We ran PBE on GeTiCSn (space group Pmm2) (+1% biaxial strain in the (001) plane) and found that its lattice constant a is 3.493 Å, its lattice constant b is 3.523 Å, its lattice constant c is 6.470 Å, its density is 5.240 g/cm³, its mean distance to the nearest neighbour is 2.228 Å and its shortest distance from C to its first shell of neighbours is 2.027 Å.

When NiAu2Cu (space group No. 12) (at a pressure of 3 GPa) is calculated with PBEsol, the lattice constant a is 8.560 Å, the lattice constant b is 2.792 Å, the lattice constant c is 4.820 Å, the density is 15.15 g/cm³, the mean distance to the nearest neighbour is 2.636 Å and the mean distance from the Ni site to its 12 nearest neighbours is 2.714 Å.

When Au4InSn (space group No. 5) (+0.8% (001) biaxial strain) is calculated with PBEsol, the lattice constant a is 8.777 Å, the lattice constant b is 4.958 Å, the lattice constant c is 6.369 Å, the density is 14.58 g/cm³, the mean distance to the nearest neighbour is 2.862 Å and the shortest distance from Au to its first shell of neighbours is 2.857 Å.

When ZnTe (space group No. 186) is calculated with PBEsol, the lattice constant a is 4.288 Å, the lattice constant c is 21.05 Å, the density is 5.734 g/cm³, the mean distance to the nearest neighbour is 2.626 Å, the shortest distance from Zn to its first shell of neighbours is 2.624 Å and the longest distance from Zn to its first shell of neighbours is 2.636 Å. In experiments on ZnTe (zincblende, F-43m), the density is 5.636 g/cm³.

We ran r2SCAN+D3(BJ) on WMoS2Te2 (space group No. 8) (+0.75% (100) biaxial strain) and found that its lattice constant a is 13.93 Å, its lattice constant b is 3.386 Å, its lattice constant c is 5.820 Å, its density is 7.399 g/cm³, its mean distance to the nearest neighbour is 2.505 Å and its shortest distance from W to its first shell of neighbours is 2.389 Å.

When WMo3Te8 (space group No. 6) is calculated with PBE+D3(BJ), the lattice constant a is 6.309 Å, the lattice constant b is 3.468 Å, the lattice constant c is 13.29 Å, the density is 8.546 g/cm³, the mean distance to the nearest neighbour is 2.726 Å and the β of the conventional cell is 94.11 °.

When a sheet of NbOBrI is calculated with PBE, the lattice constant a is 3.933 Å, the lattice constant b is 7.258 Å and the height between the outermost atoms is 4.592 Å.

We ran r²SCAN on Ge3SnS2Te2 (space group P4/mmm) (at 1.5 GPa) and found that its lattice constant a is 4.114 Å, its lattice constant c is 11.51 Å, its density is 5.590 g/cm³, its mean distance to the nearest neighbour is 2.836 Å, its shortest distance from Te to its first shell of neighbours is 2.829 Å and its longest distance from Te to its first shell of neighbours is 2.927 Å.